formula & space group & system & theory & remark & result \\
\hline
(CH3)2NNH2 adsorbed on Ru(0001) precovered with 1.3 hfac per nm² & - & 1.59 nm² cell, hfac: hexafluoroacetylacetonate & r²SCAN+rVV10//rev-vdW-DF2 & the same calculation in rev-vdW-DF2 missed its lab check on clean surfaces & E$_{ad}$ (negative = bound) -2.72 eV \\
ordered Hf$_{0.5}$Zr$_{0.5}$O$_{2}$ & Pc, No. 7 & La on the Hf site, total spin moment of 1 μB in the 0 charge state and 0 μB in the -1 charge state & HISS & the same atoms are lower as another defect & configuration coordinate displacement ΔQ for the 0/-1 transition 3.42 amu^½ Å; maximum ionic displacement between the 0 and -1 charge states 0.19 angstrom \\
bixbyite In$_{2}$O$_{3}$ & Ia-3, No. 206 & N on the O site neighboring Al on the In site, charge 0, spin 1/2, on the In site with 6 O at a mean 2.18 Å, about C1 symmetry, nucleus: Al with 5 O at 1.96 to 2.02 Å and 1 N at 2.01 Å, part of the defect, 2.01 Å from the atom with the most spin & PBEsol on HSE06 geometries & - & quadrupole coupling constant C$_{Q}$(²⁷Al) -5.82 MHz; atomic spin population (Voronoi partitioning) -0.005 electrons \\
C substituting for Si at the coincidence interface of tetragonal MoSi$_{2}$(110) with Ta-terminated WC-type TaN(0001) & - & solute at its lowest-energy site, one per 0.71 nm², with TaN strained 2.8% and 2.5% to fit a 4:9 surface-cell match at 0.1° rotation & r2SCAN & an idealized interface, with no sites tried inside the TaN & d$_{min}$(C-Si) at the C solute 1.89 angstrom; d$_{min}$(C-Ta) at the C solute 2.17 angstrom; d$_{min}$(C-Mo) at the C solute 2.33 angstrom; Bader charge of the C solute -1.90 e; Voronoi volume of the C solute 12.4 Å³ \\
hydroxylated α-cristobalite SiO$_{2}$(101) (single silanols, 4.9 OH/nm²) & - & band of the bend of SiH bonded to two N and O (the higher in wavenumber of 2 such; one mode per cell) at the reacting site after the step O-SiMe3* + SiH(NMe2)3 → O-SiH(NMe2)2* + SiMe3(NMe2) (earlier: SiMe3(NMe2) binds at O-H and loses NMe2 as HNMe2), in-plane cell area of 1.6 nm² & rev-vdW-DF2 & such values missed their lab check in r2SCAN+rVV10; the product may have lower forms & harmonic frequency ω 857 cm^-1 \\
OH-terminated α-Al$_{2}$O$_{3}$(1-102) with 4.1 terminal OH nm⁻² and 4.1 bridging OH nm⁻² & - & band of the O-H stretch of OH bonded to Al and Hf (the higher in wavenumber of 2 such; one mode per cell) at the reacting site after the step O-H* + HfCl4 → O-HfCl3* + HCl, in-plane cell area of 1.2 nm² & r²SCAN+rVV10 & such values missed their lab check in r2SCAN+rVV10; the product may have lower forms & harmonic frequency ω 3799 cm^-1; band position with Morse anharmonic correction 3612 cm^-1; vibrational wavenumber in the harmonic approximation with hydrogen exchanged for deuterium 2766 cm^-1 \\
isolated Mg atom adsorbed on diamond(111) capped by a full monolayer of H, one per top C atom & - & - & transition-state theory on PBEsol & the same calculation in r2SCAN+rVV10 missed its lab check on barriers; a barrier under about 0.01 eV isn't resolved; the prefactor is assumed, and may be tenfold off; only a scale, as the barrier is under 3 kT & jump rate per path along the easiest diffusion direction at 25 °C 6.2e+12 s⁻¹; jump rate per path along the easiest diffusion direction at 100 °C 7.8e+12 s⁻¹; jump rate per path along the easiest diffusion direction at 250 °C 1.1e+13 s⁻¹; jump rate per path along the easiest diffusion direction at 400 °C 1.4e+13 s⁻¹ \\
isolated Ir adatom at the A step of stepped Ag(111) (square microfacet) & - & - & RPBE & the adatom is metastable, as it's lower once it enters or rearranges the surface & energy change on moving from the terrace to the foot of the step -0.929 eV \\
AlTi & P4/mmm, No. 123 & L1₀ structure, [110] tensile loading, all other stress components relaxed & RPBE & - & Cauchy stress at 1% tensile strain 1.42 GPa; Cauchy stress at 2.5% tensile strain 3.37 GPa; Cauchy stress at 5% tensile strain 5.91 GPa \\
Al(C$_{2}$H$_{5}$)$_{2}$I on the Al/Cu-terminated η2-CuAl(001) surface, with a the longest and b the shortest cell axis & - & - & r²SCAN+rVV10//rev-vdW-DF2 & the same calculation in rev-vdW-DF2 missed its lab check on binding energies & harmonic Gibbs free energy of adsorption at 10 Pa and 200 °C -0.66 eV; harmonic Gibbs free energy of adsorption at 10 Pa and 300 °C -0.38 eV; harmonic Gibbs free energy of adsorption at 10 Pa and 400 °C -0.10 eV \\
Ge4SeS3 & P-1 & Si on Se's site, an ordered alloy & HSE06 & not converged with the cell's size; a charge may not be stable & ZPL (e⁻ capture at q = -1) 0.97 eV; lattice relaxation energy for electron capture by the -1 charge state 0.27 eV; average phonon energy ⟨ħω⟩ for electron trapping at a defect of charge -1 28 meV; lower limit on the Huang–Rhys factor for electron capture by a center of charge -1 9.8; classical barrier for nonradiative electron capture in the -1 charge state 0.45 eV; luminescence band maximum for radiative capture of an electron by the defect with charge -1 0.70 eV \\
gas-phase reaction Ir(OH)$_{2}$F$_{4}$ + H$_{2}$O → Ir(OH)$_{3}$F$_{3}$ + HF & - & - & ωB97M-V//ωB97X-D3(BJ) & - & Eckart transmission coefficient for the highest-energy transition state at 100 °C 1; Eckart transmission coefficient for the highest-energy transition state at 200 °C 1; Eckart transmission coefficient for the highest-energy transition state at 300 °C 1; Eckart transmission coefficient for the highest-energy transition state at 400 °C 1 \\
clean nickel (111) surface & - & ordered monolayer of the thiol C10H5F17S (R-SH → RS* + ½ H2, R = 1H,1H,2H,2H-perfluorodecyl), coverage 2.75 molecules nm⁻², 1 per surface cell & optB88-vdW on rev-vdW-DF2 geometries & not checked against measurements; noisy by about 0.05 eV & substrate work function before coating 5.38 eV \\
C_Si–H complex near the interface between SiO$_{2}$ and the polar faces of 4H-SiC & - & distance from interface 2 6.4 Å, within 4H-SiC, (000-1) C-face in contact with SiO$_{2}$ & r2SCAN & one site in one model; shallow levels aren't counted; the passivant doesn't stay bonded at the defect & lowest-formation-energy charge state with the Fermi level at the valence band edge of 4H-SiC 1 e; defect charge state with the Fermi level at the conduction band edge of 4H-SiC -1 e \\
MgO & Fm-3m, No. 225 & Na at an interstitial site, q = +1, defect density 1×10²⁰ cm⁻³, without phonon-carrier scattering & HSE06 (partly with r²SCAN force constants) + T-matrix and Boltzmann transport & the same calculation in r2SCAN missed its lab check on dopants that give free carriers; the defect's scattering is probably a little low & average inverse relaxation time for phonon-defect scattering at 2 THz 1300 ns⁻¹; average inverse relaxation time for phonon-defect scattering at 3 THz 420 ns⁻¹; average inverse relaxation time for phonon-defect scattering at 4 THz 320 ns⁻¹; average inverse relaxation time for phonon-defect scattering at 6 THz 320 ns⁻¹; average inverse relaxation time for phonon-defect scattering at 8 THz 180 ns⁻¹; average inverse relaxation time for phonon-defect scattering at 12 THz 290 ns⁻¹ \\
rock salt AlN with Zn on 4.17% of the cation sites and O on 4.17% of the anion sites & - & stress-free, one quasi-random Al46Zn2N46O2 cell & HSE06 on r²SCAN+rVV10 geometries & this method missed its lab check & calculated bandgap (counting any defect levels) 5.92 eV \\